First-principles data

With r2SCAN, we obtain for Ti2FeN (P4/nmm) a mean atomic volume of 11.9 A^3/atom. Calculations on monoclinic Pd5Se2 (C2/c) with r2SCAN yield a formation energy per atom of -0.20 eV per atom. Calculations on the (20-23) surface plane of hexagonal OZr3 (P6222) with r2SCAN yield a workfunction of 2.98 eV. With r2SCAN, we obtain for monoclinic Ga2H4K3MnO10 (C2) a magnetic moment per atom of 0.00 μB per atom. Calculations on trigonal EuS6Ta2 (P-3) with r2SCAN yield a maximum magnetic moment on an individual atom of 6.76 μB, a magnetic polarization J of 0.37 T and an energy of the lowest non-ferromagnetic order relative to the ferromagnetic state of 3 meV per magnetic atom. With r2SCAN+DMFT at 600 K with a fixed double counting, we obtain for TiNb4Te8 (P63/mmc) (double counting: fixed, bands: r2scan, kelvin: 600) a DMFT magnetic-ion character of the band-edge states (lesser of the two edge values, 0 if there is no gap or a broad band defines it) of 0.00 %. With r2SCAN, we obtain for monoclinic BeFeSc4 (P2/m) a D_calc of 3.44 g/cc, an energy relative to the most stable decomposition products of 125 meV per atom, a cohesive energy of the solid of 4.05 eV per atom and a DOS at E_F of 0.86 per eV per atom. Calculations on orthorhombic HfNi2O5 (Cmcm) with r2SCAN+U yield a D_calc of 6.79 g/cc, an energy relative to the most stable decomposition products of 185 meV per atom and a DOS at E_F of 0.29 per eV per atom. With r2SCAN, we obtain for monoclinic Hf3N5Ti (C2/m) a D_calc of 9.89 g/cc, an energy relative to the most stable decomposition products of 55 meV per atom, a cohesive energy of the solid of 7.14 eV per atom and a DOS at E_F of 0.17 per eV per atom. With r2SCAN, we obtain for MnScTiS4 (Imma) a D_calc of 3.22 g/cc, an energy relative to the most stable decomposition products of 32 meV per atom, a cohesive energy of the solid of 5.06 eV per atom and a DOS at E_F of 0.24 per eV per atom. With HSE06, we obtain for triclinic Gd3O12Y5 (P1) a calculated direct band gap of 5.44 eV. With r2SCAN+rVV10, we obtain for monoclinic GdN4NbSi (Cc) a mean atomic volume of 14.5 A^3/atom. Calculations on the (001) surface plane of tetragonal Al2Tc (I4/mmm) with r2SCAN yield a specific surface energy of 1.18 J/m^2. Calculations on triclinic AlAsF8 (P-1) with HSE06 yield a calculated direct band gap of 7.91 eV and a calculated band gap including spin-orbit coupling of 7.86 eV. With r2SCAN, we obtain for CoIn2GaO6 (Amm2) a stabilisation energy of the lowest-energy order found (collinear or non-collinear) with respect to the candidate's own magnetic order of 0.0 meV per magnetic atom, a noncollinear stabilization energy with the crystal structure held fixed of 0.0 meV per magnetic atom, a stabilisation energy of non-collinear magnetic order with respect to the lowest-energy collinear order of 0.0 meV per magnetic atom, an E(lowest coplanar or collinear) − E(noncoplanar) of 0.0 meV per magnetic atom, a μ₀M (noncollinearity allowed) of 0.00 T and a resultant moment per magnetic site with spin orientations relaxed of 0.00 μB. With PBEsol+DMFT at 600 K with a fixed double counting, we obtain for tetragonal Co4Pd (I4/m) (double counting: fixed, bands: pbesol, kelvin: 600) a DMFT magnetic-ion character of the band-edge states (lesser of the two edge values, 0 if there is no gap or a broad band defines it) of 0.00 %. With r2SCAN, we obtain for cubic AlRuSc2 (Fm-3m) a D_calc of 5.11 g/cc, a cohesive energy of the solid of 5.04 eV per atom and a DOS at E_F of 0.536 per eV per atom. Calculations on MnRuGa2 (Fm-3m) with r2SCAN yield a formation energy per atom of -0.28 eV per atom. With r2SCAN, we obtain for the (11-23) surface plane of rhombohedral CCs4I3N (R3m) a specific surface energy of 0.12 J/m^2. With r2SCAN, we obtain for monoclinic Ga2S7V4 (C2/m) a mean atomic volume of 18.4 A^3/atom. Calculations on triclinic BaHfSnTe5 (P1) with r2SCAN yield a mean atomic volume of 36.1 A^3/atom. With r2SCAN+rVV10, we obtain for the (10-10) surface plane of hexagonal N2TeZr2 (P63/mmc) a workfunction of 4.50 eV. With r2SCAN, we obtain for tetragonal Ta2ZnZr (P4/nmm) (spin-restricted) a mean atomic volume of 18.4 A^3/atom. With r2SCAN+rVV10, we obtain for rhombohedral BiSeTeTl (R-3m) a mean atomic volume of 32.0 A^3/atom. Calculations on Co3B2 (Pmmn) with r2SCAN yield a D_calc of 7.93 g/cc, an energy relative to the most stable decomposition products of 27 meV per atom, a cohesive energy of the solid of 5.51 eV per atom and a DOS at E_F of 0.43 per eV per atom. Calculations on rhombohedral Bi4IrO9 (R-3c) with HSE06 yield a calculated electronic band gap of 1.30 eV. With r2SCAN+rVV10, we obtain for trigonal Cu4SnTe4 (P-3m1) a D_calc of 6.79 g/cc, an energy relative to the most stable decomposition products of 64 meV per atom, a cohesive energy of the solid of 3.41 eV per atom and a DOS at E_F of 0.45 per eV per atom. Calculations on orthorhombic F5FeMn (Pnma) with r2SCAN+U yield a mean atomic volume of 13.2 A^3/atom. With r2SCAN, we obtain for triclinic ClRe3Se4 (P-1) an optical dielectric constant calculated with r2SCAN of 9.49. With r2SCAN, we obtain for Sr2SnC3 (C2/m) a D_calc of 3.97 g/cc, an energy relative to the most stable decomposition products of -8 meV per atom, a cohesive energy of the solid of 5.33 eV per atom and a DOS at E_F of 0.15 per eV per atom. With r2SCAN+rVV10, we obtain for TaBF8 (P212121) a formation energy per atom of -3.30 eV per atom. Calculations on cubic BiHg4S4Tl (F-43m) with r2SCAN+rVV10 yield a modulus of rigidity (G) of 6 GPa and a Young's modulus of elasticity of 16 GPa.